Q: What does ωB97M-V without VV10//ωB97X-D3(BJ) give for gaseous GaH(NMe3) (name: hydrido(trimethylamine)gallium)?
A: The dipole moment μ is 3.86 D.